{"formula": "monoclinic B5P2AsSb2", "sg": "No. 5", "xc": "PET-MAD-S 1.6 (machine-learned potential)", "remark": "without LO-TO splitting", "top zone-centre optical mode [cm⁻¹]": 736}
{"formula": "trigonal ordered Cd0.25Hg0.5Zn0.25S", "sg": "No. 156", "xc": "MACE-MPA-0 (machine-learned potential)", "c44 [GPa]": 14.55, "isotropic Poisson ratio (VRH)": 0.352, "aggregate compressional wave velocity VP [km s⁻¹]": 3.546, "transverse wave speed cT in a polycrystalline solid [km s⁻¹]": 1.694, "Debye temperature ΘD from the average sound velocity [K]": 193.7}
{"formula": "Ca2MgRh2", "sg": "C2/m", "xc": "GGA-PBEsol", "computed E_gap [eV]": 0.0}
{"formula": "cubic ordered Mg2Si0.25Sn0.75 (111)", "sg": "No. 221", "case": "7.7 Å film", "xc": "GGA-PBEsol", "surface energy per unit area [J/m^2]": 0.5}